Compound	System	Functional	Remark	Result
Si vacancy near the 4H-SiC/nitrided SiO2 interface, polar faces	3.2 Å inside 4H-SiC at interface 1 with nitrided SiO2 (Si face, (0001))	HISS	one site in one model; the defect moves or rebonds away from this site; its rebonding leaves an atom further out short of a bond; a broken-symmetry spin state; the same calculation in HSE06 missed its lab check	transition level above valence band of 4H-SiC (+1/0) 2.10 eV
C-site vacancy in the interface region of Al2O3 on a 4H-SiC(0001) substrate	in 4H-SiC at a depth of 1.4 Å from its Si-face (0001) interface with Al2O3 (no. 1), 4 Si in the site's first shell	HISS	one site in one model; a metastable level in HSE06; the same calculation in HSE06 missed its lab check	transition level above valence band of 4H-SiC (0/-1) 3.59 eV; transition level above valence band of 4H-SiC (-1/-2) 3.10 eV